Calculated properties

1. tetragonal DyVO4 (space group I41/a): TM maximum site-projected spin moment 4.795 μB [lab value: DyVO4 (I41/amd): ordered moment 9 μB (for Dy, 1.85 K)]
2. CdI2, neutral V_Cd in a sheet, I-rich limit, 36-atom supercell: DFT-HSE06 (remark: doubtful: it includes the strain energy of another functional's geometry) E_form 2.14 eV
3. tetragonal WMo2Al (space group P42/mmc), Ta_W, 1 in every 8 substituted: DFT-PBEsol substitution energy E_sub -0.23 eV
4. tetragonal Ba2Ir3AgSn4 (space group P-4m2), neutral V_Sn (site 3 of 3), 30-site supercell: DFT-r2SCAN mean outward displacement of first-shell atoms from the defect site -0.224 Å, displacement d_max of the most displaced host atom 1.007 Å
5. Li2PbSnS2Se2 (space group C2), neutral H interstitial, 32-atom cell, from the pure elements: DFT-PBEsol E_form 1.17 eV
6. IrRh2Zn (space group I-4m2), (100) surface, 7.6 Å film: DFT-HSE06 workfunction 4.93 eV
7. SrB2C2 (space group P4/mbm), (100) surface, 5.4 Å film: r2SCAN+D3(BJ)-ATM+SOC (remark: doubtful: it includes the strain energy of another functional's geometry) surface energy σ 2.11 J/m²
8. rhombohedral LiLa2FeO6 (space group R-3), Lu_La, 25% Lu-doped: DFT-r2SCAN (remark: not the ground state) calculated widest gap in the density of states around EF 1.222 eV, calculated HOMO-LUMO energy gap ΔEHL 1.222 eV
9. tetragonal MnCoGa (space group I4mm): DFT-HSE06 electronic density of states near the Fermi level (within about 0.2 eV) 0.194 states/eV per atom, spin polarization around the Fermi energy 22.02 %, maximum site-projected spin moment 3.768 μB
10. trigonal Pb2Bi2S3Po2 (space group P-3m1), Sb_Po, 1 in every 8 substituted: vdW-DF-cx (remark: doubtful: it includes the strain energy of another functional's geometry) substitution energy E_sub 0.89 eV
11. orthorhombic Ga2AlAsP2 (space group C2221): DFT-PBEsol formation energy from the elements -0.42 eV atom⁻¹
12. trigonal Pb2CdSeTe2 (space group P3m1), neutral O_i, 24-site supercell: DFT-r2SCAN displacement d_max of the most displaced host atom 0.717 Å
13. orthorhombic GaAl3P3As (space group Amm2), neutral P_Ga, 32-site supercell: DFT-r2SCAN calculated widest gap in the density of states around EF 0.831 eV, calculated HOMO-LUMO energy gap ΔEHL 0.000 eV
14. Nb2CSe2 (space group R-3m), sheet, 3 layers: DFT (LDA) electronic density of states near the Fermi level (within about 0.2 eV) 0.238 states/eV per atom
15. V4MoPt5 (space group P4/mmm): MACE-MPA-0 (machine-learned potential) lowest zone-center optical phonon frequency (negative if imaginary) 49.09 1/cm
16. Ta4Co5 (space group I4/mmm), (100) surface, 4.0 Å film: DFT-HSE06 net magnetization 0.87 Bohr magnetons per atom